DFT results

Q: What does MACE-MPA-0+D3(BJ) (machine-learned potential) give for the In_Ge defect in ZnGeO3 ilmenite (1 of 8 replaced)?
A: The substitution energy is 1.88 eV.

Q: What does PBEsol+D3(BJ) give for rhombohedral AlGaO3 (R32) (remark: doubtful: it includes the strain energy of another functional's geometry)?
A: The formation energy is -2.54 eV/atom.

Q: What does r²SCAN give for the Zn_Au defect in hexagonal AuInSn2 (P-6m2) (with 12.5% zinc)?
A: The lattice constant a is 4.407 Å, the lattice constant c is 12.34 Å, the mean distance from the doped site to its 8 nearest neighbours is 2.890 Å and the change in volume per atom is -0.167 %.

Q: What does WC give for a rhombohedral Pb2SSe(11-20) slab (R-3m) (slab thickness = 4.2 Å)?
A: The electron affinity is 3.03 eV.